Computed values

Task: estimate the r²SCAN ΔSCF on r²SCAN+rVV10 geometries result for a Sb atom (in C3H9ClSbSeSi; bonded to Cl and Se, and to O of the surface) of the adsorbed product of the step O-SbCl2* + Se(SiMe3)2 → O-SbCl(Se(SiMe3))* + SiMe3Cl (earlier: SbCl3 binds at O-H and loses Cl as HCl) on α-cristobalite SiO2(101) slab with single (Q3) silanols at a coverage of 4.9 nm⁻² (0.61 nm⁻² coverage) (remark: its lab check passed, but had no case like this; its calibration, in a metal, may not carry over; the product may have lower forms; less sure, as electrons probably drifted into a level that the hole pulls down).
Answer: Sb 3d5/2 binding energy (referenced to the vacuum level of the adsorbate-free surface, calibrated to one measured line) 535.97 eV